At the rev-vdW-DF2 level, a 5-layer stack of MoS2 in AbA BaB AcA CaC AcA stacking (anion positions in capital letters, lowest atomic plane first) (remark: not checked against measurements) shows an avg. ESP at layer 2 atoms minus avg. ESP at layer 1 atoms (bottom-up numbering) of 9.0 mV, an avg. ESP at layer 3 atoms minus avg. ESP at layer 2 atoms (bottom-up numbering) of -62.1 mV, an avg. ESP at layer 4 atoms minus avg. ESP at layer 3 atoms (bottom-up numbering) of -1.7 mV and an avg. ESP at layer 5 atoms minus avg. ESP at layer 4 atoms (bottom-up numbering) of -8.8 mV.
According to optB86b-vdW, a bilayer of H-MoSTe (Te-Mo-S from the bottom) on MoSe2 in AbA AcA stacking (atomic planes listed from the bottom, A/B/C for anions, layers strained to share one in-plane unit cell) (remark: not checked against measurements) has an electrostatic potential offset between vacuum plateaus (top minus bottom) of -1366.0 mV.